DFT results

Calculations on copper on the silicon site in alpha-quartz SiO$_2$ (charge 0, spin 3/2, about C2 symmetry, nucleus: Si with 4 O at 1.61 to 1.63 Å, 3.11 Å from the atom with the most spin, mean of 2 alike, the higher in isotropic coupling's size of 2 such) with DD-PBE0 on HSE06 geometries (remark: the isotropic part lacks core polarization) yield an isotropic ²⁹Si hyperfine coupling a of 4.32 MHz and an axial ²⁹Si hyperfine coupling b (A∥ = a + 2b) of -0.89 MHz. With r²SCAN on r²SCAN+rVV10 geometries, we obtain for the reaction Zr-O + H2O → Zr-OH + H-O of one molecule with one Zr-O bond in Zr$_2$Al$_2$O$_7$ in the amorphous state (at one 2.18 Å bond picked for a low transition state, with the attacked Zr bonded to 6 O, and the leaving O to 3 Zr at angles of 104° and 133° to the bond) (remark: not checked against measurements; a learned potential made the glass; other bonds change too; the search is unsure in glasses with a metal) an energy of the molecule beside the bond before it reacts (relative to the free gas and the empty glass) of 0.20 eV. Calculations on the reaction Hf* + TMEDA(g) → Hf(TMEDA)* (TMEDA = tetramethylethylenediamine) at a top Hf atom (originally bonded to already come out onto the surface, 6.3 Å from its site, and has 6 F) on F-terminated m-HfO$_2$($\bar{1}$11) (18.3 F nm⁻²) (in a rebuilt form of the surface, 1.31 nm² cell) with r²SCAN+rVV10 (remark: not checked against measurements; the surface has many rebuilt forms, and lower ones may exist; the surface is metastable, as it has a lower form) yield a reaction energy of the ligand's uptake of -2.93 eV. Calculations on the wet chemical oxidation of the Ge-S bond in GeS$_2$ (cluster model GeH$_2$(OH)-SGeH$_3$) by aqueous H$_2$O$_2$ (3 further explicit waters, etchant at 1 mol/L, multistep oxidation) with r²SCAN-D4/SMD//B3LYP-D4 (remark: this method missed its lab check; leaves out a competing branch in which the oxidant splits; B3LYP-D4 and ωB97M-V disagree, so the saddle may be misplaced) yield a Gibbs energy barrier at 25 °C (largest rise from the reactants or any minimum reached first) of 90.2 kJ/mol and a log10 of the Eyring rate per bond in s⁻¹ (25 °C, 1 mol/L of etchant) of -3.0.